compound	space group	theory	result
Au2Mg8Ge	Immm, no. 71	r2SCAN	electrons per atom (filled shells, Au 5d) 9.8; band centre from the Fermi level (filled shells, Au 5d) -5.28 eV; electrons per atom (filled shells, Ge 4s) 1.8; band centre from the Fermi level (filled shells, Ge 4s) -8.65 eV; electrons per atom (filled shells, Ge 4p) 4.4; band centre from the Fermi level (filled shells, Ge 4p) -2.92 eV
BiAg2Sr2Sb	P-6m2, no. 187	r2SCAN+rVV10	mean Bader basin volume (Sr) 20.4 Å³; mean Bader basin volume (Ag) 26.4 Å³; mean Bader basin volume (Bi) 40.0 Å³; mean Bader basin volume (Sb) 39.1 Å³